Simulation summary

| Formula | Case | Theory | Remark | Result |
|---|---|---|---|---|
| a Ge dangling bond (backed by three Ge) near the interface of SiO2 on Ge(001) | 1.1 Å into the Ge from interface 2, total charge 0, reaction: Ge• + HF → Ge-F + H | RPBE | one path at one site in one model; not checked against measurements | ΔEIS vs. DB⁰ + HF(g) -0.19 eV; energy change from the isolated neutral dangling bond and gaseous HF to the final state 1.89 eV; reaction energy at infinite separation of reactants and products 1.81 eV |
| near-interface Si dangling bond with two Si and one Ge back-bonds at SiO2 on Si-strained Si0.75Ge0.25(110) | 0.8 Å into the Si0.75Ge0.25 from interface 2, total charge 0, reaction: Si• + HF → Si-F + H | HISS | one path at one site in one model; the released atom ends up bonded, not free; not checked against measurements | ΔEIS vs. DB⁰ + HF(g) 0.07 eV; TS energy referenced to the separated reactants, neutral dangling bond and gas-phase HF 1.64 eV; energy change from the isolated neutral dangling bond and gaseous HF to the final state 0.24 eV |
| Si₂Ge≡Ge• centre near the SiO2/relaxed Si0.5Ge0.5(001) interface | 0.5 Å into the Si0.5Ge0.5 from interface 2, total charge 0, reaction: Ge• + HF → Ge-F + H | r²SCAN+rVV10 | one path at one site in one model; the released atom ends up bonded, not free; not checked against measurements | ΔEIS vs. DB⁰ + HF(g) -0.31 eV; TS energy referenced to the separated reactants, neutral dangling bond and gas-phase HF 0.78 eV; energy change from the isolated neutral dangling bond and gaseous HF to the final state -0.43 eV |
| As DB with three Ga back bonds near the HfO2/(110) GaAs interface | 1.2 Å into the GaAs from interface 2, the lower (110) face of GaAs against HfO2, total charge 0, reaction: As• + HF → As-F + H | RPBE | one path at one site in one model; the dangling bond's spin starts on another atom; the released atom ends up bonded, not free; an end point may not be fully relaxed; the path dips below its start; the reactants have a lower arrangement; not checked against measurements | ΔEIS vs. DB⁰ + HF(g) 0.93 eV |